melt-quenched amorphous InGaZnO4 (quench rate 270 K/ps), In atom (bonded to 6 O at 2.12 to 2.22 Å), defect-free, quenched sample 6 / LAK on r2SCAN geometries (remark: such values missed their lab check, which had only other elements; a learned potential made the glass) / quadrupole coupling C_Q of ¹¹⁵In -104 MHz